Computed values

Q: What does LDA give for bilayer In2Te3 in the α-In2Se3 structure, fourfold sides facing inward, on the sliding path from AcBbA BcCaB to AcBbA CaAbC stacking (stacking sequence read from the bottom up, capital letters denote anions) (remark: the same calculation in r2SCAN+rVV10 missed its lab check; a layer's own planes slip at some shifts, so it may keep its form only by symmetry)?
A: The shear domain wall width (Frenkel-Kontorova model) is 2.90 nm.

Task: estimate the optB86b-vdW result for a parallel WGe2N4 bilayer sliding from AbBcBbA BcCaCcB to AbBcBbA CaAbAaC stacking (stacking sequence read from the bottom up, capital letters denote anions) (remark: the same calculation in r2SCAN+rVV10 missed its lab check).
Answer: shear domain wall width (Frenkel-Kontorova model) 6.26 nm

Task: estimate the r2SCAN+rVV10 result for the AbbA BccB → AbbA CaaC sliding transition in GaSe-type Ga2SSe bilayers with S faces at the interface (Se-Ga-Ga-S below, S-Ga-Ga-Se above) (stacking sequence read from the bottom up, capital letters denote anions) (remark: this method missed its lab check).
Answer: shear domain wall width (Frenkel-Kontorova model) 4.22 nm